{"formula": "RuSi", "sg": "Pm-3m", "case": "Ni migration by the interstitial mechanism", "xc": "DFT (r2SCAN)", "nickel Bader net charge in the minimum-energy state [e]": -1.01, "local magnetic moment on Ni in the most stable configuration [μB]": 0, "ground-state relaxation volume [Å3]": 20.5, "nearest nickel-silicon separation in the lowest-energy state [angstrom]": 2.02, "nearest nickel-ruthenium separation in the lowest-energy state [angstrom]": 2.11}
{"formula": "the reaction AlH3(N(CH3)3)* → AlH2(N(CH3)3)* + H* on Al-terminated Al3Ta(110) precovered with 7.2 CH3 per nm²", "case": "1.4 nm² cell", "xc": "r²SCAN+rVV10//rev-vdW-DF2", "remark": "the same calculation in rev-vdW-DF2 missed its lab check on clean surfaces' barriers; an adsorbed state may be short-lived; the layer has a lower arrangement that the search missed; only an estimate, as no saddle converged", "ETS − EIS, with the adsorbed reactant as initial state [eV]": 0.10}
{"formula": "orthorhombic Hf0.5Zr0.5O2(100)/amorphous SiO2 stack", "case": "Si atom (bonded to 3 O at 1.63 to 1.70 Å and 1 Al at 2.53 Å; bonded to the added Al; at the interface) at an O vacancy with 2 Al in place of Hf and Zr beside it (charge -2; 1.0 Å into the orthorhombic Hf0.5Zr0.5O2 from the interface) in a stack", "xc": "PBEsol ΔSCF on HSE06 geometries", "remark": "atoms' shifts narrowly missed their lab check; one small model of the interface; the alloy is an ordered stand-in; the frozen core made Si's shifts 12% too large in test molecules", "Si 2p core-level shift with respect to the mean binding energy in the interior of a-SiO2 without the defect [eV]": -1.95, "Si 2p initial-state shift with respect to the average binding energy in the interior of the amorphous SiO2 without the defect [eV]": -1.06, "final-state relaxation component of the silicon 2p photoemission shift from the average line inside the amorphous SiO2 before the defect is introduced [eV]": -0.89}
{"formula": "clean AlN(10-10)", "case": "N atom (in C9H17N2Zr; bonded to 2 C and Zr, and to Al of the surface; one of 2 alike) of reacted ZrCp(NMe2)3 (split into C9H17N2Zr (on Al and N) and C2H6N (on Al)), coverage = 0.59/nm2", "xc": "HSE06 ΔSCF on r²SCAN+rVV10 geometries", "remark": "not checked against measurements; other products may be lower", "nitrogen 1s core-level binding-energy shift relative to gas-phase CpZr(NMe2)3 N bonded to 2 C and Zr, averaged over 3 atoms [eV]": 0.91}
{"formula": "reactant complex of the gas-phase abstraction Rh(MeCp)(chd) + Cl → Rh(cyclo[CH2CHCHCHCHCH])(MeCp) + HCl", "case": "doublet; chd: 1,3-cyclohexadiene", "xc": "PBE0-D3(BJ)//ωB97X-D3(BJ)", "remark": "not checked against measurements", "enthalpy at 298 K with respect to the infinitely separated reactants [kJ/mol]": -179.6}
{"formula": "titanium trialuminide", "sg": "I4/mmm, no. 139", "case": "O–vacancy complex (O(i)–V(Al)), vacancy on the 4d Al site, in a hole beside the vacant site, D022 structure", "xc": "RPBE + defect scattering theory", "remark": "not checked against measurements", "direction-averaged residual resistivity per atomic percent in the dilute limit [μΩ cm per at.%]": 26.4}
{"formula": "clean MgO(100)", "case": "F atom (in C5HF6O2; bonded to C; one of 6 alike) of reacted hexafluoroacetylacetone (enol) (split into C5HF6O2 (on Mg) and H (on O)), coverage = 0.71/nm2", "xc": "r²SCAN ΔSCF on r²SCAN+rVV10 geometries", "remark": "not checked against measurements; other products may be lower", "core-level F 1s binding-energy shift relative to F bonded to C in gaseous Hhfac, a mean over 6 such atoms [eV]": -1.46, "initial-state part of the F 1s shift (relative to F bonded to C in gaseous Hhfac, a mean over 6 such atoms) [eV]": -0.33, "final-state (screening) part of the F 1s shift (relative to F bonded to C in gaseous Hhfac, a mean over 6 such atoms) [eV]": -1.13}
{"formula": "reaction Pt(CH3)3(Cp)* → Pt(CH3)2(Cp)* + CH3* on Si-terminated PtSi(011) (axes b < a < c) precovered with 5.7 Cl per nm²", "case": "surface cell area 1.58 nm²", "xc": "harmonic transition-state theory on optB88-vdW//rev-vdW-DF2", "remark": "the same calculation in rev-vdW-DF2 missed its lab check on clean surfaces' barriers; the surface itself rearranges; may be too fast, as any rise to the separated fragments isn't counted", "log10 k_fwd (s⁻¹) at 200 °C": 0.8, "log10 k_fwd (s⁻¹) at 300 °C": 2.6, "log10 k_fwd (s⁻¹) at 400 °C": 4.0, "log10 of the reactive sticking probability at 300 °C, assuming no blocking by the layer": -10.2}